Simulation summary

Formula & Case & Theory & Remark & Result \\
\hline
Si(100)-(2×1) with every dimer capped by one OH and one H, the OH groups aligned on one side of the row & C atom (in a molecule with no bond to the surface; bonded to H and 2 N; C-N 1.32 to 1.34 Å) of intact adsorbed 1,2,4-triazole, coverage 0.85 per nm² & HSE06 ΔSCF on r²SCAN+rVV10 geometries & not checked against measurements; the surface is metastable, as it has a lower form & core-level C 1s binding-energy shift (relative to C bonded to H and 2 N in gaseous triazole, 1.32 and 1.34 Å from its heavy neighbours) -1.31 eV \\
fluorinated ($\bar{1}$11) facet of m-HfO$_2$ (θ_F = 18.3 nm⁻²) & C atom (bonded to O and 2 C; one of 2 alike) of intact adsorbed acetylacetone (enol), coverage 0.76 per nm² & r²SCAN ΔSCF on r²SCAN+rVV10 geometries & not checked against measurements; the surface is metastable, as it has a lower form; a bond of the surface opens & ΔE$_B$(C 1s) relative to C bonded to O and 2 C in the free Hacac molecule, C–O 1.25 Å, C–C 1.43–1.50 Å 1.97 eV; initial-state part of the C 1s shift (relative to C bonded to O and 2 C in gaseous Hacac, C-O 1.25 Å, C-C 1.43 to 1.50 Å) 3.18 eV; final-state (screening) part of the C 1s shift (relative to C bonded to O and 2 C in gaseous Hacac, C-O 1.25 Å, C-C 1.43 to 1.50 Å) -1.21 eV \\
β-Si$_3$N$_4$(0001) slab terminated by 6.0 NH$_2$ and 6.0 NH per square nanometer of surface & C atom (in a molecule with no bond to the surface; bonded to 3 H and C; one of 9 alike) of intact adsorbed Ta(NtBu)(NEt2)3, coverage 0.67 per nm² & PBEsol ΔSCF on r²SCAN+rVV10 geometries & not checked against measurements & core-level C 1s binding-energy shift (relative to C bonded to 3 H and C in gaseous Ta(NtBu)(NEt2)3, a mean over 9 such atoms) -0.85 eV \\
pristine Cu(100) & C atom (in CO; bonded to O, and to 4 Cu of the surface) of reacted Mo(CO)6 (split into C5MoO5 (on Cu) and CO (on Cu)), coverage 0.99 per nm² & PBEsol ΔSCF on r²SCAN+rVV10 geometries & not checked against measurements; other products may be lower & C 1s core-level shift (work function of the adsorbate-free surface added) with respect to C bound to O and Mo in gaseous molybdenum hexacarbonyl -3.14 eV \\